Computed values

rev-vdW-DF2 run on clean α-Al2O3(1-102) surface, ordered monolayer of the phosphonic acid C6H7O3P (R-PO(OH)2 → RPO3H* + H*, R = phenyl, H* on a surface anion), 2.74 molecules/nm², 2 per cell (remark: protons moved, so the layer isn't quite the equation's product) finished: average number of bonds to the surface = 2 per molecule, average O(molecule)–Al(surface) bond distance = 1.84 angstrom